First-principles data

Q: What does r2SCAN meta-GGA give for ordered LaErMgIn₀.₅Al₀.₅ (P4̄m2)?
A: The bulk elastic modulus is 50 GPa.

Task: estimate the PBEsol+DMFT at 600 K with a fixed double counting, paramagnetic result for FeNi₂Sn₃ (Cmmm) (double counting: fixed, bands: pbesol, kelvin: 600).
Answer: PM-state E_gap (DMFT) 0.0 eV, m*/m_DFT from DMFT 1.66, linear specific-heat coefficient γ (DMFT, per f.u.) 15.0 mJ/(mol K²), maximum single-axis long-lived local moment of the paramagnetic phase from DMFT 0.81 Bohr magnetons and largest DMFT instantaneous local moment m_inst along the spin quantisation axis 1.93 Bohr magnetons

Q: What does r2SCAN meta-GGA give for CrFeNi2 (I4/mmm)?
A: The ρ is 8.19 g/cm³, the energy above the convex hull of competing phases is 90 meV atom⁻¹, the cohesive energy of the solid is 4.37 eV atom⁻¹ and the total density of states (TDOS) at E_F is 0.41 per eV per atom.

Q: What does r2SCAN meta-GGA give for Cd₂NiO₂(OH)₂ (R3̄m)?
A: The E(lowest collinear) − E(spin spiral) is 0.6 meV per magnetic atom, the twist rate of the spin spiral is 298 ° per nm, the modulation period of the spiral spin structure is 12 Å and the deviation from collinearity of the nearest mutually rotated spins in the spin spiral is 82 °.

Q: What does r2SCAN meta-GGA give for YRhH₆ (R3̄m)?
A: The V/N is 8.2 A^3/atom.

Task: estimate the r2SCAN meta-GGA result for ZrIn₂ (I4₁/amd).
Answer: computed energy band gap 0.00 eV

Q: What does r2SCAN meta-GGA give for Ti₃Nb₂Mn₆Zn (P3̄m1)?
A: The V/N is 14.8 A^3/atom.

Q: What does r2SCAN+U give for Mn₂F₅ (P1̄)?
A: The formation enthalpy is -2.86 eV atom⁻¹.

Q: What does r2SCAN meta-GGA give for CrVBO₅ (C2/c)?
A: The shear elastic modulus is 139 GPa and the Young's modulus of elasticity is 349 GPa.

Task: estimate the r2SCAN meta-GGA result for the (100) Mn₂Ni surface (Pnma).
Answer: surface energy 2.10 J m-2

Task: estimate the r2SCAN+rVV10 result for Si₃PS (C2/m).
Answer: V/N 21.1 A^3/atom

Task: estimate the r2SCAN meta-GGA result for SrCr₃Ga₅ (P4/nmm) (remark: the magnetic order is undecided).
Answer: largest site-resolved magnetic moment 3.02 Bohr magnetons, magnetization 0.00 T and absolute spin polarisation at the Fermi level 0.00 %

Q: What does r2SCAN+rVV10 give for Bi₂O₂(SO₄) (C2/c)?
A: The V/N is 12.9 A^3/atom.

Q: What does r2SCAN meta-GGA give for Y2Ti2O7 (P21)?
A: The computed energy band gap is 3.54 eV.

Task: estimate the r2SCAN+rVV10 result for Nb2SeS2 (P21/c).
Answer: V/N 18.9 A^3/atom

Task: estimate the r2SCAN+rVV10 result for NiAs₂S₄ (P2₁/c).
Answer: ρ 3.87 g/cm³, energy above the convex hull of competing phases 68 meV atom⁻¹ and cohesive energy of the solid 3.56 eV atom⁻¹